DFT results

| Compound | Symmetry | Functional | ħω_p (intraband, unscreened) [eV] | Minimum principal-axis bare plasma energy ħω_p,min [eV] | Lowest plasmon energy [eV] | Solar absorptance of an opaque sample [%] | VLT (10 nm film) [%] | Spectral extent of optical hyperbolicity [eV] |
|---|---|---|---|---|---|---|---|---|
| PrPdSn | Pnma | r²SCAN | 3.22 | 2.88 | 12.99 | 50 | 35 | 0.00 |
| Sr3Zn2Ge2 | C2/m | r²SCAN | 2.66 | 1.86 | 11.58 | 55 | 33 | 0.00 |